Calculated properties

| crystal | space group | theory | plasma energy [eV] | rms band velocity at the Fermi level [×10⁵ m/s] | ρλ [×10⁻¹⁶ Ω m²] | smallest intraband plasma frequency [eV] | maximum plasma frequency [eV] | resistivity scaling figure of merit ρλ for the best axis [×10⁻¹⁶ Ω m²] |
|---|---|---|---|---|---|---|---|---|
| SrPtGa | P63/mmc, #194 | r²SCAN | 5.42 | 6.97 | 12.9 | 3.87 | 6.05 | 10.9 |
| IrPt2 | I4/mmm, #139 | r²SCAN | 7.81 | 4.45 | 4.03 | 7.81 | 7.82 | 3.94 |
| VW3Cr4 | P4/mmm, #123 | r²SCAN | 5.04 | 6.26 | 13.4 | 4.69 | 5.20 | 12.4 |
| Ca2CoAl4Ge2 | I4/mmm, #139 | r²SCAN | 2.95 | 5.21 | 30.6 | 1.68 | 3.41 | 23.4 |